Simulation summary

Compound, Space group, Case, Method, Length of the most stretched B–As bond at 12.5% tensile strain [angstrom], Length of the most stretched B–As bond at 15% tensile strain [angstrom], Length of the most stretched B–As bond at 16.2% tensile strain [angstrom], Length of the most stretched B–As bond at 17.5% tensile strain [angstrom], Length of the most stretched B–As bond at 18.1% tensile strain [angstrom], Length of the most stretched B–As bond at 18.8% tensile strain [angstrom]
cubic BAs, "F-43m, No. 216", under [211] uniaxial tensile stress, r2SCAN, 2.296, 2.364, 2.407, 2.447, 2.477, 2.509